When Al₅Pd₄Mn (space group P4/mmm, no. 123) is calculated with r²SCAN, the lattice constant a is 3.014 angstrom, the unit cell dimension c is 15.65 angstrom, the crystal density is 7.192 g/cm3, the mean distance to the closest neighbouring atom is 2.639 angstrom and the smallest interatomic separation is 2.630 angstrom. We ran LDA+U on TiBrCl (space group Cm, no. 8) (remark: doubtful: it includes the strain energy of another functional's geometry) and found that its mixing energy relative to TiCl₂ and TiBr₂ in the R3m structure is 5.265 meV/atom. We ran GGA-PBEsol on the Pt_Li defect in Sr₂LiSiO₄F (space group P2₁/m, no. 11) (1 in every 4 substituted) and found that its ΔE_sub is 6.44 eV. We ran HISS on a nanosheet of GeAs₂Te₄ (space group R3̄m, no. 166) (number of layers: 1) and found that its EA is 4.18 eV. When a (101)-oriented Co₈Ti surface (space group I4/mmm, no. 139) (t_film = 9.5 Å) is calculated with r²SCAN (remark: doubtful), the surface energy σ is 2.60 J m⁻². When the (10-11) surface of KRuO3 (space group R-3m) (13.4 Å film) is calculated with AM05 (remark: doubtful: it includes the strain energy of another functional's geometry), the surface energy σ is 0.48 J m⁻². We ran GGA-PBEsol on ordered Ba₀.₅Sr₀.₅RhCoSn₂ (space group Imma, no. 74) and found that its volume per atom is 21.1 A^3/atom. We ran r2SCAN+D3(BJ)-ATM on the neutral V_F defect in a sheet of CuF₃ (F-rich limit, 32-atom supercell) and found that its formation energy E_f is 2.04 eV. When γ-MoCuO₄ is calculated with evGW0@r2SCAN, the theoretical widest band gap in the vicinity of the Fermi level is 3.387 eV and the theoretical gap between the highest occupied and lowest unoccupied levels is 3.387 eV. When a (112̄0)-oriented InHgPSe surface (space group R3m, no. 160) (t_film = 10.5 Å) is calculated with r2SCAN+SOC, the theoretical minimum direct energy gap is 1.054 eV. When a (112̄0)-oriented Ga₄CuNi₂Y surface (space group R3̄m, no. 166) (t_film = 4.1 Å) is calculated with GGA-PBEsol, the electron work function is 4.37 eV. When a (001)-oriented IrSbTe surface (space group P2₁3, no. 198) (t_film = 6.4 Å) is calculated with N12-SX (remark: doubtful: it includes the strain energy of another functional's geometry), the surface energy σ is 1.14 J m⁻².